Computed values

Formula	Symmetry	System	Functional	Conduction band minimum below the vacuum level [eV]	experimental value
wurtzite AlN	P63mc	(10-10) surface, 13.5 Å film	rVV10	3.19	AlN (P63mc): electron affinity = 1.9 eV